Computed values

Within RPBE on r²SCAN geometries, Nb_Ni in a-Ni55W45 (averaged over sites) (remark: the same calculation in r2SCAN missed its lab check; a learned potential made the glass; only 1 site gave a value; sites were chosen for an easy hop of the host's atom) is found to have an activation energy of the vacancy hop relative to Ni's own (barrier difference less binding) of -0.92 eV. Within GGA-PBEsol, randomly distributed substitutional Sb on Ir sites in cubic Ir in Fm-3m (12.0 for every 100 atomic sites of the perfect crystal) is found to have a shortest distance from Sb to the nearest Sb of 2.86 Å, a shortest distance from Sb to the nearest Ir of 2.60 Å and a shortest distance from Ir to the nearest Ir of 2.61 Å. Within r²SCAN with semicore states, a Ga atom (bonded to 4 O at 1.80 to 1.93 Å) in amorphous Ga-Zn oxide (Ga:Zn = 5:1) (defect-free, quenched sample 6) (remark: such values missed their lab check; a learned potential made the glass) is found to have a quadrupole coupling C_Q of ⁷¹Ga of -26.4 MHz. SiH3Cl* → SiH2Cl* + H* on Br-precovered, Si-terminated TaSi2(10-12) (7.9 Br/nm²) (lateral cell area: 1.53 nm²) was studied in r²SCAN+rVV10//rev-vdW-DF2 (remark: the same calculation in rev-vdW-DF2 missed its lab check on clean surfaces' barriers; the surface itself rearranges; the layer rearranges into a higher form than its reference, and a lower one may exist; an adsorbed state may be short-lived; the layer has a lower arrangement that the search missed; may include a further rebuilding of the surface), where its reverse activation barrier from the separately adsorbed products equals 1.00 eV. Within G0W0@ωB97X-D3(BJ)//ωB97X-D3(BJ), gaseous ScCp2H (name: bis(cyclopentadienyl)hydridoscandium) (remark: not checked against measurements) is found to have a binding energy of occupied level 7 (counted from the highest, with levels of like energy grouped) of 13.2 eV, a binding energy of occupied level 8 (counted from the highest, with levels of like energy grouped) of 13.6 eV, a binding energy of occupied level 9 (counted from the highest, with levels of like energy grouped) of 13.8 eV, a binding energy of occupied level 10 (counted from the highest, with levels of like energy grouped) of 17.5 eV, a binding energy of occupied level 11 (counted from the highest, with levels of like energy grouped) of 18.0 eV and a binding energy of occupied level 12 (counted from the highest, with levels of like energy grouped) of 22.5 eV. A surface Rh atom (bonded to 9 Rh, and to C of the adsorbate; 0.1 Å above the adsorbate-free surface's top heavy atom) beside reacted RuCp2 (split into C5H5Ru (on Rh) and C5H5 (on Rh)) on bare Rh(111) surface (at a coverage of 1.01/nm²) was studied in RPBE ΔSCF on r²SCAN+rVV10 geometries (remark: its lab check passed, but had no case like this; other products may be lower), where its core-level Rh 3d5/2 binding energy (from the Fermi level, calibrated to one measured line) equals 307.04 eV and its core-level Rh 3d5/2 binding-energy shift (relative to the substrate's own line) equals -0.18 eV. Within LAK on r²SCAN geometries, a Ga atom (bonded to 4 O; 2.85 Å from the defect) at an O vacancy holding two H (charge +2; as one H on metal and a hydroxyl; the missing O was bonded to 2 Ga; nearest metals Ga at 1.8 Å, Ga at 2.0 Å, Ga at 2.7 Å, In at 3.3 Å and In at 3.5 Å) in indium gallium oxide (amorphous, 1 In per 2 Ga) (remark: such values missed their lab check; a learned potential made the glass) is found to have a quadrupole coupling C_Q of ⁷¹Ga of 21.3 MHz. Within r²SCAN+rVV10, Ca/Ti co-substituted wurtzite AlN with cation-site fractions of 16.7% Ca and 16.7% Ti (film orientation (0001), biaxial strain +3%, one Al32Ca8Ti8N48 SQS, switching path: uniform, via layered hexagonal) (remark: this method missed its lab check; real films switch at far lower fields) is found to have an intrinsic coercive field from the path's steepest slope (forward) of 18.3 MV/cm and an intrinsic coercive field from the path's steepest slope (backward) of 16.7 MV/cm. Within rev-vdW-DF2, the band of the Mo-O stretch of O bonded to Mo (one mode per cell) at the reacting site after the step O-H* + MoO2Cl2 → O-MoO2Cl* + HCl on hydroxylated monoclinic ZrO2(001), with 7.5 bridging OH per nm² (1.1 nm² cell) (remark: not checked against measurements; the product may have lower forms) is found to have an infrared intensity (per cell, field normal to the surface) of 70 km/mol. C-site N near the boundary between SiO2 and polar-face 4H-SiC (in 4H-SiC, 3.9 Å from Si-face SiO2/4H-SiC(0001) interface 1, site coordinated by 4 Si) was studied in HSE06 hybrid DFT (remark: one site in one model), where its net spin moment (charge state -1) equals 0.00 μB, its length of the N atom's shortest bond, to Si (charge state -1) equals 1.791 Å and its intrinsic atomic orbital (IAO) charge of the N atom (charge state -1) equals -1.04 e. A C atom (in a molecule with no bond to the surface; bonded to 3 H and N; one of 6 alike) of intact adsorbed HfCp(NMe2)3 on silylated SiO2 (α-cristobalite, (101) face) with 2.4 –OSi(CH₃)₃ and 2.4 residual OH per nm² (at a coverage of 0.61/nm²) was studied in r²SCAN+rVV10 (remark: one of several forms of this termination), where its shortest bond length C-H equals 1.09 Å, its longest bond length C-H equals 1.10 Å, its bond length C-N equals 1.45 Å and its height above the adsorbate-free surface's top heavy atom equals 3.5 Å. Within r²SCAN+rVV10//rev-vdW-DF2, OH adsorbed on the Si-terminated Mo3Si(110) surface precovered with 17.7 Si atoms/nm² (lateral cell area: 1.35 nm²) (remark: the same calculation in rev-vdW-DF2 missed its lab check on clean surfaces; the search may have missed a lower arrangement of the layer) is found to have a formation energy (against H2O(g) and H2(g)) of -1.29 eV and a change in adsorption energy from the clean surface (positive if weaker) of -0.46 eV. An O atom (neighbours Zn at 2.01 Å (which has 4 O), Zn at 2.03 Å (5 O), Zn at 2.04 Å (3 O), Zn at 2.05 Å (5 O); 3.37 Å from the defect) at an O vacancy with one H 2.4 Å away (charge -1; as H on metal; the missing O was bonded to 1 In and 2 Zn; the metals nearest to the vacant site are Zn at 1.5 Å, Zn at 1.6 Å, In at 2.4 Å, Zn at 2.8 Å and Zn at 2.9 Å) in a-InGaZnO (In:Ga:Zn = 5:1:6) was studied in HSE06 on r²SCAN geometries (remark: such values missed their lab check; a learned potential made the glass; it may ionize in a larger cell; metals trap two of the electrons, and in HSE06 such forms are almost never as stable as charge +1), where its quadrupole coupling C_Q of ¹⁷O equals -1.78 MHz and its field-gradient asymmetry η equals 0.86. an uncharged 180° domain wall in an SnS-type monolayer of PbGeTe2 (Ge and Te above, Pb and Te below) (started on a row with a lower metal, two walls per 10 cells) was studied in GGA-PBEsol (remark: not checked against measurements; the wall may be at a saddle, and functionals differ widely), where its wall energy (negative if stripes are preferred) equals 27.75 meV/Å, its wall width (from the steepest gradient between rows) equals 6.3 Å and its peak polar displacement between the walls as a share of the uniform layer's equals 0.99. Within DD-PBE0 on HSE06 geometries, a Sc atom occupying a Hf lattice site next to an Al atom occupying a Hf lattice site in monoclinic HfO2 (charge -1, spin 1/2, about C1 symmetry, nucleus: Sc with 7 O at 2.04 to 2.76 Å, part of the defect, 2.76 Å from the atom with the most spin) (remark: transition-metal guests' couplings missed their lab check; this charge is never the stable one) is found to have an isotropic ⁴⁵Sc hyperfine coupling a of 2.61 MHz and an axial ⁴⁵Sc hyperfine coupling b (A∥ = a + 2b) of 2.06 MHz. The reaction O-H* + HfCl4 → O-HfCl3* + HCl (first ligand exchange) on chlorinated alpha-Al2O3(0001), terminal Cl at 5.1 per nm² and bridging OH at 5.1 per nm² (lateral cell size 1.37 nm²) was studied in HSE06-D3(BJ)//r²SCAN+rVV10 (remark: not checked against measurements), where its adsorption energy before reaction (negative if bound) equals -0.49 eV, its reaction energy (from the separated reactants to the separated products) equals 1.14 eV, its reaction energy (from the separated reactants to the separated products, at the best site found) equals 0.68 eV and its reaction energy (from the separated reactants to the adsorbed products, before desorption) equals 1.37 eV. Within CCSD(T) with a fixed core hole on r²SCAN+rVV10 geometries, an F atom (bonded to Cl; F-Cl 1.61 Å) of gaseous chlorine trifluoride (ClF3) (free molecule) is found to have a core-level F 1s binding-energy shift (relative to F bonded to H in gaseous HF) of 0.60 eV. Within r2SCAN meta-GGA, a Ga atom (bonded to 4 O; 3.44 Å from the defect) at an O vacancy holding one H (charge -1; as H on metal; the missing O was bonded to 3 Ga; nearest metals Ga at 1.5 Å, Ga at 1.8 Å, Ga at 2.2 Å, Ga at 3.3 Å and Ga at 3.4 Å) in Ga2O3 with an amorphous structure (remark: such values missed their lab check; a learned potential made the glass; metals trap two of the electrons; the sign means little, as η is near 1) is found to have a quadrupole coupling C_Q of ⁷¹Ga of -18.5 MHz and a field-gradient asymmetry η of 0.94. the gas-phase dissociation YEt2(NH2) → YEt2 + NH2 was studied in B2GP-PLYP-D3(BJ)//ωB97X-D3(BJ) (remark: not checked against measurements), where its bond dissociation energy at 0 K equals 4.29 eV. Within LDA on r²SCAN+rVV10 geometries, an MFM capacitor at 0 V (ferroelectric: tetragonal P4mm BaTiO3 (001), both electrodes: Pt (001)) (thickness 17 cation planes, BaO ends, fcc Pt electrodes strained to the ferroelectric, ideal sharp monodomain model, complete La replacement of the top interface's outermost cations, P pointing away from the top interface) (remark: not checked against measurements) is found to have an out-of-plane electric field in the film (negative if it opposes the polarization) of 0.4 MV/cm. Within DFT-LDA, polar orthorhombic (Pca21) ZrO2 with Be on 3.12% of the cation sites and compensating vacancies on 1.56% of the O sites (in-plane cell vectors of the polar phase's (001) plane scaled by 0% biaxial strain, own orientation of lowest energy, one special quasi-random Zr31BeO63 cell) (remark: not checked against measurements) is found to have an energy relative to the polar Pca21 film of 0.1 meV per formula unit. Within r²SCAN+rVV10, wurtzite GaN with Ca on 18.8% of the cation sites and compensating vacancies on 6.25% of the N sites (zero external stress, random alloy modelled by one Ga39Ca9N45 SQS, no domain walls) (remark: not checked against measurements) is found to have a piezoelectric constant e33 of 1.13 C/m², a piezoelectric constant e31 of -0.47 C/m², a piezoelectric constant e15 of -0.34 C/m² and a piezoelectric constant e31,f of a clamped film of -0.87 C/m². Within HSE06 hybrid DFT, a H interstitial next to a S atom occupying a N lattice site in GaN (spin state with total moment 1 μB for defect charge +1 and 0 μB for defect charge 0, metastable form of the defect at charge +1) (remark: one charge is never the lowest (negative U); the pair isn't bound at some charges) is found to have a transition level above valence band (+1/0) of 1.29 eV and a transition level below conduction band (+1/0) of 1.92 eV. Within r²SCAN+rVV10//rev-vdW-DF2, the reaction SiHCl3* → SiHCl2* + Cl* on Si-terminated PtSi(011) (axes b < a < c) precovered with 3.8 CH3 per nm² (1.58 nm² cell) (remark: the same calculation in rev-vdW-DF2 missed its lab check on clean surfaces' barriers; the saddle is mainly another motion than the bond's breaking; the clean surface's value is doubtful; it binds differently on the clean surface) is found to have an energy of the transition state less that on the clean surface, both relative to the gas of -0.09 eV.